Within GGA-PBEsol, Pt3Lu (space group #221) (same cell size and shape as ScPt3) is found to have a nearest-neighbor distance averaged over all atoms of 2.795 angstrom and a mean bond length between the Lu site and its 12 nearest neighbours of 2.795 angstrom.